Computed values

Calculations on ordered Ta0.5Nb0.5Cr2 (space group F-43m, #216) ((001) plane strained biaxially by +1%) with DFT-PBEsol yield a density of states within about 0.2 eV of the Fermi level of 1.026 states/eV per atom, an energy relative to the unstrained cell of 2.230 meV/atom and a mean in-plane stress, positive in tension of 2.730 GPa.